{"compound": "Nb3SCl7", "space_group": "P3m1", "method": "r²SCAN+rVV10", "mean Bader basin volume (Nb) [Å³]": 12.9, "mean Bader basin volume (S) [Å³]": 24.1, "mean Bader basin volume (Cl) [Å³]": 25.7}
{"compound": "IrLa2Te", "space_group": "R3m", "method": "r²SCAN+rVV10", "mean Bader charge (La) [e]": 1.51, "mean Bader charge (Ir) [e]": -1.80, "mean Bader charge (Te) [e]": -1.22}
{"compound": "C2H5N5", "space_group": "P21/c", "method": "r²SCAN+rVV10", "distance to the next valence band [eV]": 0.00}
{"compound": "Pd2MgY6", "space_group": "Immm", "method": "DFT (r2SCAN)", "states at the Fermi level per eV per atom of its element (Y 4d)": 1.05, "states at the Fermi level per eV per atom of its element (Pd 4d)": 0.095}
{"compound": "Ba3SrSi8O8N8", "space_group": "P1", "method": "DFT (r2SCAN)", "field gradient Vzz (Sr) [×10²¹ V/m²]": 8.58, "field gradient's asymmetry (Sr)": 0.46, "quadrupole coupling size (Sr) [MHz]": 63.3, "highest NQR line (Sr) [MHz]": 10.4}
{"compound": "Ga2KCsCl8", "space_group": "R-3", "method": "r²SCAN+rVV10", "mean Bader charge (Cs) [e]": 0.89, "mean Bader charge (K) [e]": 0.88, "mean Bader charge (Ga) [e]": 1.65, "mean Bader charge (Cl) [e]": -0.63}
{"compound": "C4H5LiO2", "space_group": "C2/c", "method": "r²SCAN+rVV10", "elastic constant (C11) [GPa]": 18.2, "elastic constant (C12) [GPa]": 9.1, "elastic constant (C13) [GPa]": 12.6, "elastic constant (C22) [GPa]": 40.8, "elastic constant (C23) [GPa]": 15.3, "elastic constant (C33) [GPa]": 34.8}
{"compound": "Sc2HfIr3", "space_group": "P4/mmm", "method": "DFT (r2SCAN)", "mean Bader basin volume (Sc) [Å³]": 9.7, "mean Bader basin volume (Hf) [Å³]": 11.9, "mean Bader basin volume (Ir) [Å³]": 23.5}
{"compound": "TiTlKO3", "space_group": "C2/c", "method": "r²SCAN shifted to the HSE06 gap", "refractive index at 589 nm (along a)": 2.05, "refractive index at 589 nm (along b)": 2.19, "refractive index at 589 nm (perpendicular to the ab plane)": 2.22}
{"compound": "KCeSe2", "space_group": "R-3m", "method": "hybrid DFT (HSE06)", "theoretical least direct gap [eV]": 3.14}
{"compound": "CrLi6H8", "space_group": "Fm-3m", "method": "DFT (r2SCAN)", "magnetic moment [μB per atom]": 0.27}
{"compound": "ZnV3C2", "space_group": "P6_3/mmc", "method": "DFT (r2SCAN)", "nearest neighbours (V–C) [Å]": 1.97, "nearest neighbours (V–Zn) [Å]": 2.73}
{"compound": "Hg4MgSe5", "space_group": "P3m1", "method": "r²SCAN+rVV10", "shear modulus [GPa]": 12.8, "Young's modulus [GPa]": 35.5, "Poisson ratio": 0.39, "density [g/cm³]": 7.13, "hydrostatic bulk modulus [GPa]": 52.2, "universal anisotropy index": 0.32}
{"compound": "In4HgTe2Se", "space_group": "P2/m", "method": "r²SCAN+rVV10", "elastic constant (C44) [GPa]": 23.4, "elastic constant (C55) [GPa]": 24.2, "elastic constant (C66) [GPa]": 16.0, "elastic constant (C15) [GPa]": -9.9, "elastic constant (C25) [GPa]": 9.6, "elastic constant (C35) [GPa]": 0.8}
{"compound": "Na4HfO4", "space_group": "P-1", "method": "DFT (r2SCAN)", "field gradient Vzz (Hf) [×10²¹ V/m²]": -16.5, "field gradient's asymmetry (Hf)": 0.28, "quadrupole coupling size (Hf) [MHz]": 1342, "highest NQR line (Hf) [MHz]": 285}
{"compound": "OsPS", "space_group": "P21/c", "method": "DFT (r2SCAN)", "electron density of states mass [m_e]": 1.4, "effective density of conduction states at 300 K [per cm³]": 3.9e+19, "distance to the next conduction band [eV]": 0.04, "hole mass [m_e]": 1.1, "hole density of states mass [m_e]": 5.1, "effective density of valence states at 300 K [per cm³]": 2.9e+20}